Calculated properties

- gaseous [Zn(CF3)2]2: PBE0-D3(BJ) shortest Zn-C distance, centre to ligand 1.972 Å, upper end of the range of central Zn to ligand C distances 1.989 Å, central Zn atomic charge from intrinsic atomic orbitals 1.19 e, q(Zn) of the central atom from Bader analysis 0.99 e, d(M···M), M = central atom 4.079 Å
- gaseous ZnMe2(C2H4): PBE0-D3(BJ) shortest Zn-C distance, centre to ligand 1.931 Å, upper end of the range of central Zn to ligand C distances 3.222 Å, central Zn atomic charge from intrinsic atomic orbitals 1.19 e, q(Zn) of the central atom from Bader analysis 0.82 e
- gaseous ZnCpMe: PBE0-D3(BJ) shortest Zn-C distance, centre to ligand 1.927 Å, upper end of the range of central Zn to ligand C distances 2.261 Å, central Zn atomic charge from intrinsic atomic orbitals 1.37 e, q(Zn) of the central atom from Bader analysis 0.88 e
- gaseous ZnEt(nBu)⁺, doublet, cation of: butyl(ethyl)zinc: ωB97X-D3(BJ) min. Zn-C distance (centre to ligand) 2.008 Å, longest centre–ligand distance r_max(Zn–C) 2.112 Å, ∠C–Zn–C 167 °
- gaseous ZnMe(tBu)⁺, doublet, cation of: (tert-butyl)(methyl)zinc: ωB97X-D3(BJ) min. Zn-C distance (centre to ligand) 1.936 Å, longest centre–ligand distance r_max(Zn–C) 2.152 Å, ∠C–Zn–C 180 °
- gaseous ZnMe2(OMe2)⁺, doublet, cation of: (dimethyl ether)dimethylzinc: ωB97X-D3(BJ) min. Zn-C distance (centre to ligand) 1.972 Å, longest centre–ligand distance r_max(Zn–C) 2.156 Å, Zn–O distance 1.976 Å, ∠C–Zn–C 107 °, C-Zn-O bond angle (min.) 111 °, θ_max(C–Zn–O) 142 °
- gaseous ZnMe(CH2tBu)⁺, doublet, cation of: methyl(neopentyl)zinc: ωB97X-D3(BJ) min. Zn-C distance (centre to ligand) 1.952 Å, longest centre–ligand distance r_max(Zn–C) 2.137 Å, ∠C–Zn–C 175 °
- gaseous ZnMe2(PH3)⁺, doublet, cation of: dimethyl(phosphine)zinc: ωB97X-D3(BJ) min. Zn-C distance (centre to ligand) 1.957 Å, longest centre–ligand distance r_max(Zn–C) 2.230 Å, Zn–P distance 2.408 Å, ∠C–Zn–C 103 °, C-Zn-P bond angle (min.) 107 °, θ_max(C–Zn–P) 150 °
- gaseous ZnEt(vinyl)⁺, doublet, cation of: ethyl(vinyl)zinc: ωB97X-D3(BJ) min. Zn-C distance (centre to ligand) 1.935 Å, longest centre–ligand distance r_max(Zn–C) 2.151 Å, ∠C–Zn–C 179 °
- gaseous ZnMePh⁻, doublet, anion of: methyl(phenyl)zinc: ωB97X-D3(BJ) (remark: the ion is at best metastable) min. Zn-C distance (centre to ligand) 2.029 Å, longest centre–ligand distance r_max(Zn–C) 2.038 Å, ∠C–Zn–C 125 °
- gaseous Zn(EtCp)2: PBE0-D3(BJ) shortest Zn-C distance, centre to ligand 1.977 Å, upper end of the range of central Zn to ligand C distances 3.390 Å, central Zn atomic charge from intrinsic atomic orbitals 1.45 e, q(Zn) of the central atom from Bader analysis 0.95 e
- gaseous ZnMe(vinyl): PBE0-D3(BJ) shortest Zn-C distance, centre to ligand 1.915 Å, upper end of the range of central Zn to ligand C distances 1.922 Å, central Zn atomic charge from intrinsic atomic orbitals 1.19 e, q(Zn) of the central atom from Bader analysis 0.84 e
- gaseous ZnCpEt⁺, doublet, rearranged, cation of: (cyclopentadienyl)(ethyl)zinc: ωB97X-D3(BJ) closest Zn-C distance 1.937 Å
- gaseous Zn(allyl)Cl⁻, doublet, anion of: (allyl)chlorozinc: ωB97X-D3(BJ) min. Zn-C distance (centre to ligand) 2.076 Å, longest centre–ligand distance r_max(Zn–C) 3.813 Å, Zn–Cl distance 2.311 Å, Cl-Zn-allyl angle 105 degrees
- gaseous ZnCpEt⁻, doublet, rearranged, anion of: (cyclopentadienyl)(ethyl)zinc: ωB97X-D3(BJ) (remark: the ion is at best metastable) closest Zn-C distance 2.030 Å
- gaseous Zn(allyl)2⁺, doublet, cation of: bis(allyl)zinc: ωB97X-D3(BJ) min. Zn-C distance (centre to ligand) 2.010 Å, longest centre–ligand distance r_max(Zn–C) 3.264 Å, allyl-Zn-allyl angle 87 degrees
- gaseous Zn(C5Me5)2: PBE0-D3(BJ) shortest Zn-C distance, centre to ligand 1.982 Å, upper end of the range of central Zn to ligand C distances 3.256 Å, central Zn atomic charge from intrinsic atomic orbitals 1.42 e, q(Zn) of the central atom from Bader analysis 0.91 e